Computed values

Q: What does r2SCAN meta-GGA give for CuLiMnS2 (Pccm)?
A: The formation enthalpy is -0.92 eV/atom.

Task: estimate the HSE06 hybrid DFT result for CCaN2Zr2 (P-3m1).
Answer: calculated E_g 0.00 eV

Task: estimate the r²SCAN+rVV10 result for AlAs2Cs2Na (Ibam).
Answer: ρ 4.23 g/cm3, E_hull (compound itself excluded from the hull) -66 meV atom⁻¹ and cohesive energy (E_coh) 2.84 eV/atom

Task: estimate the r²SCAN+U result for MgO5V4 (I4/m).
Answer: magnetic moment per atom 0.00 μB per atom

Q: What does r²SCANh give for BaC2O6Zn (I-42d)?
A: The calculated E_g^dir is 5.80 eV, the ρ is 3.93 g/cm3 and the E_hull (compound itself excluded from the hull) is 32 meV atom⁻¹.

Q: What does r²SCAN+rVV10 give for defect stannite HgIn2Te4?
A: The magnetic moment per atom is 0.00 μB per atom.

Task: estimate the DFT (PBE) result for CdCs4F12Ni3 (R-3m).
Answer: maximum local magnetic moment 1.64 Bohr magnetons, saturation magnetic polarisation J_s 0.00 T and FM stabilisation energy against the most favourable competing order -3 meV per magnetic atom

Task: estimate the r2SCAN meta-GGA result for Cl2I2Tc (P2/c).
Answer: calculated E_g^dir 1.40 eV